Calculated properties

thermal ALD of CuAl2 on Al-terminated θ-CuAl2(001) from Cu(hfac)(vtms), then AlH3(N(CH3)3), doses: 10 Pa for 2 s then 100 Pa for 10 s, with 5 s purges, hfac: hexafluoroacetylacetonate, vtms: vinyltrimethylsilane, SiC5H12 by a mean-field microkinetic model on rev-vdW-DF2 (worse than guessing on published processes) (remark: this model missed its lab check; the model has no sink for the precursor's carbon, so any that stays limits growth; some by-products' volatility is assumed; saturation is unsure, as dense layers rebuild the surface; the cycles deposit an excess of the co-reactant's metal, with solid C favoured; the co-reactant alone keeps depositing its own metal) => net areal density of Al atoms added per cycle at 100 °C 5200 atoms/nm², net areal density of Cu atoms added per cycle at 100 °C 0.00 atoms/nm²
thermal ALD of CoAl on Al/Co-terminated CoAl(110) from Co(tmeda)Cl2, then Al(C2H5)3, doses: 10 Pa for 2 s then 100 Pa for 10 s, with 5 s purges, tmeda: tetramethylethylenediamine by a mean-field microkinetic model on rev-vdW-DF2 (worse than guessing on published processes) (remark: this model missed its lab check; the model has no sink for the precursor's carbon, so any that stays limits growth; the cycles deposit an excess of the co-reactant's metal, with solid C favoured; the co-reactant alone keeps depositing its own metal; not yet steady) => net areal density of Al atoms added per cycle at 400 °C 76 atoms/nm², net areal density of Co atoms added per cycle at 400 °C 0.00 atoms/nm²
thermal ALD of NiAl on Al-terminated NiAl(100) using Ni(iPr-amd)2 followed by Al(C2H5)3, doses: 10 Pa for 2 s then 100 Pa for 10 s, with 5 s purges, iPr-amd: N,N'-diisopropylacetamidinate by a mean-field microkinetic model on optB88-vdW//rev-vdW-DF2 (worse than guessing on published processes) (remark: this model missed its lab check; the model has no sink for the precursor's carbon, so any that stays limits growth; the cycles deposit an excess of the co-reactant's metal, with solid AlN favoured; the co-reactant alone keeps depositing its own metal; not yet steady) => net areal density of Al atoms added per cycle at 300 °C 4.2 atoms/nm², net areal density of Ni atoms added per cycle at 300 °C 0.00 atoms/nm²
thermal ALD of CuAl on Al/Cu-terminated η2-CuAl(001) (axes b < c < a) from [CuCl]3, then AlH(CH3)2, doses: 10 Pa for 2 s then 100 Pa for 10 s, with 5 s purges by a mean-field microkinetic model on rev-vdW-DF2 (worse than guessing on published processes) (remark: this model missed its lab check; growth may be false or begin too cold, as the functionals may put it too far downhill; growth from the precursor alone may be false; saturation is unsure, as dense layers rebuild the surface; unlimited, CVD-like growth from an endless supply of gas, off the film's composition; the amount may depend on the film's assumed reach; the co-reactant alone keeps depositing its own metal) => net areal density of Al atoms added per cycle at 400 °C 4.4e+06 atoms/nm², net areal density of Cu atoms added per cycle at 400 °C 80 atoms/nm²
thermal ALD of Ni2Al3 on Al-terminated Ni2Al3(10-11) from Ni(acac)2, then Al(CH3CH(CH2)CH3)3, doses: 10 Pa for 2 s then 100 Pa for 10 s, with 5 s purges, acac: acetylacetonate by a mean-field microkinetic model on r2SCAN+rVV10//rev-vdW-DF2 (worse than guessing on published processes) (remark: this model missed its lab check; the precursor already loosens a ligand as it lands; the model has no sink for the precursor's carbon, so any that stays limits growth; no growth of Ni2Al3, with solid C favoured; that may be false, as this functional puts deposition too far uphill; the co-reactant alone keeps depositing its own metal) => net areal density of Al atoms added per cycle at 200 °C 0.00 atoms/nm², net areal density of Ni atoms added per cycle at 200 °C 0.00 atoms/nm², net areal density of Al atoms added per cycle at 300 °C 0.00 atoms/nm², net areal density of Ni atoms added per cycle at 300 °C 0.00 atoms/nm², net areal density of Al atoms added per cycle at 400 °C 0.00 atoms/nm², net areal density of Ni atoms added per cycle at 400 °C 0.00 atoms/nm²